cubic Fe<sub>3</sub>Al in Fm-3m, substitutional chromium impurity at the iron site (next to 8 Fe), 1 in 24; DFT-PBEsol (remark: doubtful); substitution energy 0.20 eV
tetragonal MnRh<sub>4</sub>NiGa<sub>2</sub> in P4/mmm, substitutional iron impurity at the nickel site, 1 in 4; r2SCAN+rVV10; substitution energy -0.76 eV
orthorhombic Sr<sub>2</sub>SnO<sub>4</sub> in Cmce, substitutional silver impurity at the strontium site, 1 in 8; DFT (r2SCAN); substitution energy 7.03 eV
Ruddlesden-Popper Ba<sub>2</sub>SnO<sub>4</sub>, substitutional germanium impurity at the oxygen site (next to 1 Sn), 1 in 20; PBEsol+D3(BJ) (remark: doubtful: it includes the strain energy of another functional's geometry); substitution energy 7.64 eV